Calculated properties

Cu₂Ga₂Te₃S in C2 by r2SCAN+rVV10 => bulk modulus B_0 64 GPa
Zr3NiAl2N in Fd-3m by DFT-r2SCAN => 2p orbital population per N atom (occupied states) 4.0, barycentre of the filled part of the N 2p band referenced to the Fermi energy -4.87 eV
Sc₅Ag₃ in P6₃/mcm by DFT-r2SCAN => maximum ρλ over the transport axes 23.2 ×10⁻¹⁶ Ω m²
Ag₃Sc₃TiTe₈ in R3̄m by r2SCAN+rVV10 => silver 4d density of states at the Fermi energy per eV per silver atom 0.004, scandium 3d density of states at the Fermi energy per eV per scandium atom 0.045, titanium 3d density of states at the Fermi energy per eV per titanium atom 0.56, tellurium 5s density of states at the Fermi energy per eV per tellurium atom 0.00, tellurium 5p density of states at the Fermi energy per eV per tellurium atom 0.016
Pr₂Fe₁₂P₇ in P3 by DFT-r2SCAN => maximum sphere-projected spin moment m_s without 4f moments 2.71 Bohr magnetons
LaEuGa₃O₇ in Cmm2 by DFT-r2SCAN => site-resolved magnetic moment (Eu) 6.71 Bohr magnetons
NbP2O7 in P21 by DFT-r2SCAN => bulk modulus B_0 62 GPa
Sc2Pd9Te in P4/mmm by DFT-r2SCAN => interband ε_2 at 0.5 eV 59, interband ε_2 at 0.75 eV 47, interband ε_2 at 1 eV 29, interband ε_2 at 1.25 eV 23, interband ε_2 at 1.5 eV 21, interband ε_2 at 2 eV 28
YMgIr in Pnma by DFT-r2SCAN => reflectance at a wavelength of 450 nm 53 %, reflectance at a wavelength of 550 nm 55 %, reflectance at a wavelength of 633 nm 56 %, reflectance at a wavelength of 650 nm 56 %
KLuFeS₃ in Cm by DFT-r2SCAN => effective mass of electrons along the ab-plane normal 36 m_0
C₁₃H₁₉N₅O₃ in P1̄ by r2SCAN+rVV10 => electron effective mass m* along a direction tilted 16° from the reciprocal axis a* 4.0 m_0, effective mass of electrons at an angle of 21° to [111̄] 20 m_0, m_e* (16° from [001]) 44 m_0
LaSc3Te6 in P21/m by r2SCAN shifted to the HSE06 gap + spin-orbit coupling => refractive index in the long-wavelength limit 3.54, electronic part of the relative permittivity (ε_el) 12.5, 589 nm refractive index 4.01, Δn (long-wavelength limit) 0.130, Δn at 589 nm 0.274, direct absorption onset at α = 1 μm⁻¹ 0.42 eV
Bi₂OS₂ in C2/m by r2SCAN+rVV10 shifted to the HSE06 gap => theoretical offset of the absorption onset above the band gap 0.15 eV, direct absorption onset at α = 10 μm⁻¹ 2.84 eV, α_dir(589 nm) 0.00 per μm, photovoltaic efficiency limit of a 0.5 μm film from direct optical transitions 16.8 %
CaRu₂Zn₂C in P4/mmm by DFT-r2SCAN => elastic shear modulus 70.1 GPa, tensile modulus 181 GPa, ν 0.29, density ρ 6.99 g cm⁻³, bulk modulus (K) 137 GPa, elastic anisotropy (universal index) 0.82
K₂YIO₆ in Fm3̄m by DFT-HSE06 => theoretical minimum direct energy gap 4.28 eV, theoretical E_gap with SO coupling 4.25 eV, theoretical lowest direct energy gap with spin–orbit effects 4.29 eV
Ca₅SnTe₆ in C2/m by r2SCAN+rVV10 => occupied Te 5p band centre relative to the VBM -1.82 eV
C₁₄H₁₂Cl₃N₅Os in C2/c by DFT-HSE06 => theoretical minimum direct energy gap 2.78 eV, theoretical E_gap with SO coupling 2.75 eV, theoretical lowest direct energy gap with spin–orbit effects 2.75 eV
Zn2PdF6 in P-31m by DFT-r2SCAN => hull distance 23 meV atom⁻¹, cohesion energy 3.54 eV atom⁻¹, density ρ 5.31 g cm⁻³
C₁₅H₁₁F₂NO in P1̄ by DFT-HSE06 => theoretical VBM–CBM gap 3.27 eV
Tl₂NpO₂Cl₄ in C2/m by r2SCAN+U => net magnetization 0.050 T
SrPdCuGa₂ in I4̄m2 by DFT-r2SCAN => 400–700 nm absorption cross section per volume of a sphere in water in the small-particle limit 35 μm²/μm³, 700–1350 nm absorption cross section per volume of a sphere in water in the small-particle limit 4.8 μm²/μm³
BaLaIn in P4/nmm by DFT-r2SCAN => mean Ba Bader volume 36.4 Å3, mean La Bader volume 31.0 Å3, mean In Bader volume 56.2 Å3
In₅Cl₉ in R3̄c by r2SCAN+rVV10 => Bader partial charge averaged over In sites 1.20 e, Bader partial charge averaged over Cl sites -0.67 e
Nb₁₄RhIr in Cmmm by DFT-r2SCAN => d_NN(Nb–Ir) 2.76 Å, d_NN(Nb–Rh) 2.76 Å, smallest niobium–niobium separation d_min 2.77 Å